CH3CH2CH* → CH3CH2C* + H* on Ru(10-11); rev-vdW-DF2 (remark: not checked against measurements); reaction energy at infinite separation of the adsorbed species -0.94 eV